Crystal, Space group, Case, Theory, Remark, Initial-state Ga 2p binding-energy shift from the perfect crystal (mean over 3 atoms 2.8 Å from the defect's centre) [eV], Initial-state Ga 2p binding-energy shift from the perfect crystal (one atom 3.0 Å from the defect's centre) [eV], Initial-state Ga 2p binding-energy shift from the perfect crystal (mean over 3 atoms 3.2 Å from the defect's centre) [eV], Initial-state Ga 2p binding-energy shift from the perfect crystal (mean over 2 atoms 3.6 Å from the defect's centre) [eV], Initial-state Ga 2p binding-energy shift from the perfect crystal (mean over 2 atoms 3.8 Å from the defect's centre) [eV]
wurtzite GaN, P63mc, "Be on Ga's site next to P on N's site, charge -1", r2SCAN meta-GGA, "such values missed their lab check, which had only other elements", -0.39, -0.32, -0.38, -0.46, -0.47